Simulation summary

crystal & symmetry & functional & bulk modulus K [GPa] \\
\hline
Ag2Au6Al & Immm & PBEsol & 156 \\
Nb2WSi2 & P4/mbm & PBEsol & 227 \\
Ti5Nb & P2/m & r2SCAN & 122 \\
In2AlPSb2 & I-4m2 & PET-OMat-S (machine-learned potential) & 48 \\
Fr3Cu3Sb2 & R-3m & PBEsol & 19 \\
Na2AlScTeSe3 & C2/m & PET-OMat-S (machine-learned potential) & 40 \\
RuPtRh4Co2Al8 & P2/m & PET-OMat-S (machine-learned potential) & 185 \\
Mg4ZrZn5 & P4/mmm & PET-OMat-S (machine-learned potential) & 58 \\